DFT results

At the r2SCAN level, Cu3Ag3P2S8 in No. 1 shows a hole Fröhlich polaron binding energy of 18 meV and a Fröhlich binding energy for electrons of 10 meV.
At the r2SCAN level, HfAuIn in F-43m shows a hole Fröhlich polaron binding energy of 5 meV and a Fröhlich binding energy for electrons of 3 meV.
At the r2SCAN level, AlAgSi3O8 in No. 2 shows a hole Fröhlich polaron binding energy of 855 meV and a Fröhlich binding energy for electrons of 155 meV.
According to r2SCAN, Hf2ON2 in No. 139 has a hole Fröhlich polaron binding energy of 121 meV and a Fröhlich binding energy for electrons of 90 meV.
At the r2SCAN level, Hf3ZrO8 in I-42m shows a hole Fröhlich polaron binding energy of 240 meV and a Fröhlich binding energy for electrons of 182 meV.
At the r2SCAN level, double perovskite TiMgLa2O6 shows a hole Fröhlich polaron binding energy of 260 meV and a Fröhlich binding energy for electrons of 283 meV.
According to r2SCAN, breyite (CaSiO3) in No. 2 has a hole Fröhlich polaron binding energy of 518 meV and a Fröhlich binding energy for electrons of 165 meV.
According to r2SCAN, PdK2Br4 in No. 123 has a hole Fröhlich polaron binding energy of 116 meV and a Fröhlich binding energy for electrons of 60 meV.
According to r2SCAN, zinc-blende CdTe in No. 216 has a hole Fröhlich polaron binding energy of 15 meV and a Fröhlich binding energy for electrons of 6 meV.
According to r2SCAN, AgIn5Te4Se4 in P-42m (remark: By 300 K the gap moves by over half of itself, which is too much for a theory of second order) has a hole Fröhlich polaron binding energy of 20 meV and a Fröhlich binding energy for electrons of 6 meV.
According to r2SCAN, CuGaTeSe in Cc has a hole Fröhlich polaron binding energy of 6 meV and a Fröhlich binding energy for electrons of 3 meV.